Computed values

Calculations on an O vacancy with added 2 H near the interface of amorphous Al2O3 on amorphous InGa3Zn2O8 (2.6 Å into the amorphous InGa3Zn2O8 from interface 1) with HSE06 (remark: one site in one model; includes a wider rearrangement of the stack; not checked against measurements) yield an EB (bound if positive) relative to 2 separate interstitial H atoms at 5.5 Å in a-InGa3Zn2O8, for EF = E_CBM(a-InGa3Zn2O8) of -0.04 eV.